{"formula": "cubic Mn3Rh intermetallic", "sg": "Pm-3m", "xc": "TASK", "calculated E_g [eV]": 0.00}
{"formula": "trigonal In2Ga2S3Te", "sg": "P3m1", "xc": "LDA", "remark": "doubtful: the gap is so narrow that the bands may be inverted", "reciprocal of the direction-averaged inverse hole effective mass [m_0]": 0.265}
{"formula": "tetragonal silver zinc lead telluride Ag2ZnPbTe4", "sg": "I-42m", "case": "at 3 GPa", "xc": "HSE06", "density of states within about 0.2 eV of the Fermi energy [states/eV per atom]": 0.075}
{"formula": "Y6As2PSb3", "sg": "C2/m", "xc": "HSE12", "density of states within about 0.4 eV of the Fermi energy [states/eV per atom]": 0.085}